{"formula": "high-pressure rhombohedral potassium chlorate(V)", "xc": "r²SCAN", "density [g/cm^3]": 2.51, "E_compound − E_competing phases [meV per atom]": 112, "E_coh [eV atom⁻¹]": 2.93, "measured": "KClO3 (P21/m): density = 2320 kg/m³ (298 K)"}
{"formula": "LiMo2S4F", "sg": "P-3m1", "xc": "r2SCAN+rVV10", "compression modulus [GPa]": 55}
{"formula": "RbCu2Br3", "sg": "Cmcm", "case": "compare: mixture", "xc": "LDA", "DFT-LDA atomic volume [A^3/atom]": 25.18, "energy of formation ΔE_f (DFT-LDA) [eV atom⁻¹]": -0.760}
{"formula": "rhombohedral WGd6O12", "sg": "R-3", "xc": "r2SCAN+U", "net spin moment [μB/atom]": 0.00}